DFT results

At the r²SCAN+SOC level, CaZrBi2 (No. 166) (+2.4% uniaxial strain along [1-100]) shows a computed band gap Eg of 0.00 eV.
At the SOGGA level, SiGeS2Se2 (No. 74) shows an electron effective mass of 0.29 m_e.
At the SevenNet-0 (machine-learned potential) level, SrCaBiSbO6 (No. 146) shows a Voigt–Reuss–Hill shear modulus of 50.72 GPa, a modulus of elasticity (Hill average) of 133.0 GPa, an elastic stiffness c11 of 200.6 GPa, an elastic stiffness c12 of 92.12 GPa, an elastic stiffness c13 of 80.09 GPa and an elastic stiffness c33 of 158.1 GPa.
According to HSE, LaRu2Si2N (No. 139) (remark: without LO-TO splitting) has a highest optical phonon frequency at Γ of 982 1/cm.
According to r²SCAN+D3(BJ), ordered In0.2Al0.8P (No. 44) has a hole effective mass mh* harmonically averaged over directions of 0.467 m_e.
According to DD-r²SCANH, Sc2AlGaN4 (No. 12) (-1.2% biaxial strain in the (001) plane) has a computed band gap Eg of 2.45 eV.
At the TM level, Sc2ZrIn (No. 123) shows a formation energy per atom of -0.28 eV per atom.
At the HSE level, Sn5Ge4Si (Imm2) (at 4 GPa) (remark: doubtful) shows a computed band gap Eg of 0.27 eV.